DFT results

r2SCAN meta-GGA predicts that Ba3Ca2Mg3 (space group Immm) has a magnetic moment of 0.01 μ_B/atom.